VGaO₂ [C2/m] was studied in r2SCAN+U, where its C44 equals 74.3 GPa, its C55 equals 67.3 GPa, its C66 equals 64.8 GPa, its C15 equals 5.0 GPa, its C25 equals -12.3 GPa and its C35 equals 3.1 GPa.

C6H6AgNO4 [P21/c] was studied in r2SCAN+rVV10, where its C46 equals -9.1 GPa.

V₂SrO₆ [P3̄1m] was studied in DFT-r2SCAN, where its C11 equals 230 GPa, its C12 equals 141 GPa, its C13 equals 59.3 GPa, its C33 equals 117 GPa, its C44 equals 35.3 GPa and its C15 equals 29.2 GPa.

Within DFT-r2SCAN, YCo2Zn10 [Fmmm] is found to have a C11 of 194 GPa, a C12 of 67.8 GPa, a C13 of 64.9 GPa, a C22 of 166 GPa, a C23 of 83.1 GPa and a C33 of 160 GPa.

C₁₄H₁₁GdN₂O₁₁ [P1̄] was studied in r2SCAN+rVV10, where its C24 equals 4.9 GPa, its C25 equals -9.1 GPa, its C26 equals -5.2 GPa, its C34 equals 2.4 GPa, its C35 equals -6.2 GPa and its C36 equals -3.2 GPa.

Within r2SCAN+rVV10, C₂₂H₁₆Cd₂N₆O₈ [P1̄] is found to have a C45 of -3.9 GPa, a C46 of 2.6 GPa and a C56 of -1.6 GPa.

Within DFT-r2SCAN, Ni4Zn3Ge [I4/mmm] is found to have a C11 of 252 GPa, a C12 of 93.9 GPa, a C13 of 167 GPa, a C33 of 179 GPa, a C44 of 107 GPa and a C66 of 38.8 GPa.

BiSe2 [C2/m] was studied in r2SCAN+rVV10, where its C44 equals 6.7 GPa, its C55 equals 18.8 GPa, its C66 equals 24.1 GPa, its C15 equals 2.7 GPa, its C25 equals -0.3 GPa and its C35 equals 3.8 GPa.

Within DFT-r2SCAN, Co2Ir [Immm] is found to have a C44 of 144 GPa, a C55 of 77.3 GPa and a C66 of 162 GPa.

Within r2SCAN+rVV10, GaCsSe₂-mC64 [C2/c] is found to have a C44 of 10.4 GPa, a C55 of 10.4 GPa, a C66 of 26.6 GPa, a C15 of 0.0 GPa, a C25 of 0.0 GPa and a C35 of 0.0 GPa.

Within DFT-r2SCAN, Al₅ZnS₈ [F4̄3m] is found to have a C11 of 123 GPa, a C12 of 78.8 GPa and a C44 of 42.6 GPa.

Y₂LaBa₃Te₆ [C2/m] was studied in r2SCAN+rVV10, where its C46 equals 19.0 GPa.